When an In atom (neighbours O at 2.04, 2.09, 2.11, 2.18 and 2.27 Å; nearest metal Ga at 2.84 Å) in a-InGaZnO4 (cooling rate 3 K/ps) (defect-free, melt-quenched sample 1) is calculated with r2SCAN ΔSCF (remark: not checked against measurements; a learned potential made the glass), the ΔBE(In 3d) relative to the In mean in the defect-free film is 0.20 eV.
When the reaction PH* → H* + P* on Si-terminated IrSi(011) (axes b < a < c) is calculated with r2SCAN+rVV10//rev-vdW-DF2 (remark: the same calculation in rev-vdW-DF2 missed its lab check), the forward activation barrier from the adsorbed reactant is 0.40 eV.
When the gas-phase reaction WCl5 + SiH4 → WHCl4 + SiH3Cl is calculated with ωB97M-V//PBE0-D3(BJ) (remark: not checked against measurements; spin-orbit coupling is treated only roughly), the ΔH_298K for the reaction is -0.7 kJ/mol, the ΔG (298 K, 1 bar) is -11 kJ/mol, the ΔG (500 K, 1 bar) is -18 kJ/mol and the ΔG (700 K, 1 bar) is -25 kJ/mol.
We ran HSE06 ΔSCF on r2SCAN+rVV10 geometries on a C atom (in C7H11Ru; bonded to H, 2 C and Ru) of the adsorbed product of the step O-H* + Ru(EtCp)(dmpd) → O-Ru(dmpd)* + EtCpH (dmpd = 2,4-dimethylpentadienyl) on α-cristobalite SiO2(101) with 4.9 single silanols per nm² (coverage 0.61 per nm²) (remark: not checked against measurements; the product may have lower forms) and found that its core-level C 1s binding-energy shift (relative to C bonded to H, 2 C and Ru in gaseous Ru(EtCp)(dmpd), 1.42, 1.43 and 2.20 Å from its heavy neighbours) is 0.88 eV.